We ran r2SCAN+rVV10 on monoclinic CsThTe2Br (P2_1/m, no. 11) and found that its Vzz at the Cs nucleus is -4.75 ×10²¹ V/m², its ηQ(Cs) is 0.30, its absolute value of the nuclear quadrupole coupling constant of cesium is 0.394 MHz, its position of the highest-frequency peak in the cesium NQR spectrum is 0.084 MHz, its Vzz at the Th nucleus is 6.36 ×10²¹ V/m² and its ηQ(Th) is 0.13. When hexagonal Hf3Zr3ZnBi2 (P-62m, no. 189) is calculated with r²SCAN, the Vzz at the Hf nucleus is 5.03 ×10²¹ V/m², the ηQ(Hf) is 0.21, the absolute value of the nuclear quadrupole coupling constant of hafnium is 410 MHz, the position of the highest-frequency peak in the hafnium NQR spectrum is 87.4 MHz, the Vzz at the Zr nucleus is -7.72 ×10²¹ V/m² and the ηQ(Zr) is 0.56. We ran r²SCAN on rhombohedral HoOF and found that its Vzz at the O nucleus is -0.53 ×10²¹ V/m², its ηQ(O) is 0.00, its absolute value of the nuclear quadrupole coupling constant of oxygen is 0.331 MHz, its position of the highest-frequency peak in the oxygen NQR spectrum is 0.099 MHz, its Vzz at the F nucleus is 1.07 ×10²¹ V/m² and its ηQ(F) is 0.00. We ran r²SCAN on orthorhombic BaSr3Au3 (Cmcm, no. 63) and found that its Vzz at the Ba nucleus is -6.65 ×10²¹ V/m², its ηQ(Ba) is 0.62, its absolute value of the nuclear quadrupole coupling constant of barium is 37.9 MHz and its position of the highest-frequency peak in the barium NQR spectrum is 20.1 MHz. When tetragonal ZrTi2Ni4Sb4 (I-42m, no. 121) is calculated with r²SCAN, the Vzz at the Zr nucleus is -0.80 ×10²¹ V/m², the ηQ(Zr) is 0.00, the absolute value of the nuclear quadrupole coupling constant of zirconium is 3.41 MHz, the position of the highest-frequency peak in the zirconium NQR spectrum is 1.02 MHz, the Vzz at the Ti nucleus is 0.22 ×10²¹ V/m² and the ηQ(Ti) is 0.00. We ran r2SCAN+rVV10 on C10H8Br2Cl2CuN2 (P21/c) and found that its Vzz at the N nucleus is -5.47 ×10²¹ V/m², its ηQ(N) is 0.16, its absolute value of the nuclear quadrupole coupling constant of nitrogen is 2.71 MHz, its position of the highest-frequency peak in the nitrogen NQR spectrum is 2.13 MHz, its Vzz at the Cu nucleus is -4.04 ×10²¹ V/m² and its ηQ(Cu) is 0.22. We ran r²SCAN on tetragonal PdGaCrO6 (P4_2nm, no. 102) and found that its Vzz at the Ga nucleus is -2.35 ×10²¹ V/m², its ηQ(Ga) is 0.47, its absolute value of the nuclear quadrupole coupling constant of gallium is 9.70 MHz, its position of the highest-frequency peak in the gallium NQR spectrum is 5.03 MHz, its Vzz at the Cr nucleus is 8.07 ×10²¹ V/m² and its ηQ(Cr) is 0.47. We ran r2SCAN+rVV10 on monoclinic Y2GeCl8 (C2/m, no. 12) and found that its Vzz at the Y nucleus is -4.67 ×10²¹ V/m², its ηQ(Y) is 0.43, its Vzz at the Ge nucleus is 3.92 ×10²¹ V/m², its ηQ(Ge) is 0.22, its absolute value of the nuclear quadrupole coupling constant of germanium is 18.6 MHz and its position of the highest-frequency peak in the germanium NQR spectrum is 3.09 MHz. When hexagonal WMoS4 (P-6m2, no. 187) is calculated with r2SCAN+rVV10, the Vzz at the W nucleus is -17.7 ×10²¹ V/m², the ηQ(W) is 0.00, the Vzz at the Mo nucleus is -7.80 ×10²¹ V/m², the ηQ(Mo) is 0.00, the absolute value of the nuclear quadrupole coupling constant of molybdenum is 4.15 MHz and the position of the highest-frequency peak in the molybdenum NQR spectrum is 1.24 MHz. When SrPdAuGa2 (P4/nmm) is calculated with r²SCAN, the Vzz at the Sr nucleus is 1.22 ×10²¹ V/m², the ηQ(Sr) is 0.00, the absolute value of the nuclear quadrupole coupling constant of strontium is 9.02 MHz, the position of the highest-frequency peak in the strontium NQR spectrum is 1.50 MHz, the Vzz at the Pd nucleus is -1.41 ×10²¹ V/m² and the ηQ(Pd) is 0.00. When rhombohedral AcSI (R-3m, no. 166) is calculated with r2SCAN+rVV10, the Vzz at the Ac nucleus is 8.91 ×10²¹ V/m², the ηQ(Ac) is 0.00, the Vzz at the S nucleus is -0.64 ×10²¹ V/m², the ηQ(S) is 0.00, the absolute value of the nuclear quadrupole coupling constant of sulfur is 1.08 MHz and the position of the highest-frequency peak in the sulfur NQR spectrum is 0.541 MHz. When tetragonal MgTiMoO6 (P4_2nm, no. 102) is calculated with r²SCAN, the Vzz at the Mg nucleus is -0.42 ×10²¹ V/m², the ηQ(Mg) is 0.79, the absolute value of the nuclear quadrupole coupling constant of magnesium is 2.02 MHz, the position of the highest-frequency peak in the magnesium NQR spectrum is 0.554 MHz, the Vzz at the Ti nucleus is -0.79 ×10²¹ V/m² and the ηQ(Ti) is 0.72.